First-principles data

When TiNiAl2 (space group P3m1) is calculated with PBE, the lowest zone-center optical phonon frequency (negative if imaginary) is 95.22 cm-1.

We ran SevenNet-0+D3(BJ) (machine-learned potential) on Al4SnSiO10 (space group Amm2) and found that its lowest zone-center optical phonon frequency (negative if imaginary) is 135.2 cm-1.

When CuGaSSe (space group Pmm2) is calculated with PET-OMAD-S+D3(BJ) (machine-learned potential), the lowest zone-center optical phonon frequency (negative if imaginary) is 63.99 cm-1.

We ran MACE-MPA-0 (machine-learned potential) on δ-WN (space group P-6m2) (+1.5% uniaxial strain along [11-20], other dimensions held) and found that its lowest zone-center optical phonon frequency (negative if imaginary) is 447.4 cm-1.

We ran PBEsol on Al4SbPAs2 (space group Pm) (+1.5% uniaxial strain along [001], other dimensions held) and found that its lowest zone-center optical phonon frequency (negative if imaginary) is 54.16 cm-1.

When CHfMo (space group P3m1) is calculated with PET-OMAD-S (machine-learned potential), the lowest zone-center optical phonon frequency (negative if imaginary) is 130.6 cm-1.

When Na3As-type Na3Sb is calculated with LDA, the lowest zone-center optical phonon frequency (negative if imaginary) is 48.36 cm-1.

We ran SevenNet-0 (machine-learned potential) on L12 Fe3Pt (space group Pm-3m) and found that its lowest zone-center optical phonon frequency (negative if imaginary) is 78.23 cm-1.

When HfZr3Si4 (space group Pm) is calculated with MACE-MPA-0 (machine-learned potential), the lowest zone-center optical phonon frequency (negative if imaginary) is 86.25 cm-1.

We ran r²SCAN on rutile (O2Ti) and found that its lowest zone-center optical phonon frequency (negative if imaginary) is 76.93 cm-1.

We ran PBEsol on ordered Zn2Sn0.5Si0.5O4 (space group I-4) and found that its lowest zone-center optical phonon frequency (negative if imaginary) is 78.25 cm-1.

We ran PBE on galena (PbS) (space group Fm-3m) (-1.5% uniaxial strain along [001]) and found that its lowest zone-center optical phonon frequency (negative if imaginary) is 55.03 cm-1.

When Ca2F6Sr (space group I4/mmm) is calculated with r2SCAN+D3(BJ), the lowest zone-center optical phonon frequency (negative if imaginary) is 106.8 cm-1, the average ε∞ is 2.190, the orientationally averaged refractive index in the long-wavelength limit is 1.480 and the optical birefringence (extraordinary minus ordinary) is 0.002.

We ran MACE-MPA-0 (machine-learned potential) on C2N4Ti3W3 (space group P3m1) and found that its lowest zone-center optical phonon frequency (negative if imaginary) is 41.93 cm-1.

We ran PET-OMat-S (machine-learned potential) on Cu4Ni2Pt (space group R3m) and found that its lowest zone-center optical phonon frequency (negative if imaginary) is 42.32 cm-1.

We ran r²SCAN on a sheet of MoSe2 and found that its lowest zone-center optical phonon frequency (negative if imaginary) is 167.2 cm-1.

When Ge3Si11 (space group R3m) is calculated with PBEsol, the lowest zone-center optical phonon frequency (negative if imaginary) is 49.90 cm-1.

We ran PET-OMat-S (machine-learned potential) on In3CuSn (space group Cm) and found that its lowest zone-center optical phonon frequency (negative if imaginary) is 11.35 cm-1.

When Ga2InLuO6 (space group P-3m1) (-1% biaxial strain in the (0001) plane) is calculated with PBEsol, the lowest zone-center optical phonon frequency (negative if imaginary) is 76.94 cm-1.

When Bi2MnNb (space group P-3m1) is calculated with PET-OMat-S (machine-learned potential), the lowest zone-center optical phonon frequency (negative if imaginary) is 92.82 cm-1.

When GeO4Zr (space group P4/mmm) is calculated with PBE, the lowest zone-center optical phonon frequency (negative if imaginary) is -533.4 cm-1.

We ran PBE+D3(BJ) on PtS6Sn2 (space group P-3m1) and found that its lowest zone-center optical phonon frequency (negative if imaginary) is 27.13 cm-1, its average ε∞ is 10.75 and its orientationally averaged refractive index in the long-wavelength limit is 3.279.

When NbS4W (space group P-6m2) (+3% biaxial strain in the (0001) plane) is calculated with GFN1-xTB (tight binding), the lowest zone-center optical phonon frequency (negative if imaginary) is 12.63 cm-1.

When GeN4O2Si2Zr (space group P1) is calculated with MACE-MPA-0 (machine-learned potential), the lowest zone-center optical phonon frequency (negative if imaginary) is 97.58 cm-1.

We ran PBE on La2SSe2 (space group P-6m2) (-0.5% biaxial strain in the (10-10) plane) and found that its lowest zone-center optical phonon frequency (negative if imaginary) is -52.04 cm-1, its average ε∞ is 5.945 and its orientationally averaged refractive index in the long-wavelength limit is 2.438.

When MgPbSe2 (space group P3m1) is calculated with LDA, the lowest zone-center optical phonon frequency (negative if imaginary) is 16.01 cm-1 and the average ε∞ is 7.194.

We ran SevenNet-0 (machine-learned potential) on Ag3AsO3 (space group R3c) and found that its lowest zone-center optical phonon frequency (negative if imaginary) is 38.57 cm-1.

When Fe3B (space group Cmcm) is calculated with PET-OMat-S (machine-learned potential), the lowest zone-center optical phonon frequency (negative if imaginary) is 168.6 cm-1.

We ran CHGNet 0.3.0 (machine-learned potential) on BaHfMnO6W (space group F-43m) and found that its lowest zone-center optical phonon frequency (negative if imaginary) is -335.2 cm-1.

We ran PET-OMAD-S (machine-learned potential) on GeMgN2 (space group R3m) (+2% biaxial strain in the (0001) plane, other dimensions held) and found that its lowest zone-center optical phonon frequency (negative if imaginary) is 155.9 cm-1.

When HfN2V (space group P-6m2) is calculated with PBEsol, the lowest zone-center optical phonon frequency (negative if imaginary) is 157.9 cm-1.

We ran PBEsol on K2MoO4 (space group Fd-3m) and found that its lowest zone-center optical phonon frequency (negative if imaginary) is 60.47 cm-1, its average ε∞ is 2.840, its orientationally averaged refractive index in the long-wavelength limit is 1.685 and its optical birefringence (extraordinary minus ordinary) is 0.000.